Cs2AuMnBr6 (space group No. 139), neutral cesium self-interstitial (Cs_i), cell size N_atoms = 30 / PBEsol+DMFT / largest long-lived d-shell local moment in the paramagnetic state: 4.617 Bohr magnetons / maximum short-time (τ = 0) d-shell moment: 4.663 Bohr magnetons
ZnMnAsO (space group No. 99), neutral arsenic self-interstitial (As_i), cell size N_atoms = 32 / PBEsol+DMFT / largest long-lived d-shell local moment in the paramagnetic state: 4.658 Bohr magnetons / maximum short-time (τ = 0) d-shell moment: 4.693 Bohr magnetons
Ta5V2C7 (space group No. 166), phosphorus dopant on a carbon site (P_C) (site 4 of 4), x_P = 14.3% / PBEsol+DMFT / largest long-lived d-shell local moment in the paramagnetic state: 0.291 Bohr magnetons / maximum short-time (τ = 0) d-shell moment: 1.831 Bohr magnetons
Nb5V3C3N5 (space group P3m1), O substituting for N (site 3 of 5), 20% O / PBEsol+DMFT / largest long-lived d-shell local moment in the paramagnetic state: 0.215 Bohr magnetons / maximum short-time (τ = 0) d-shell moment: 1.740 Bohr magnetons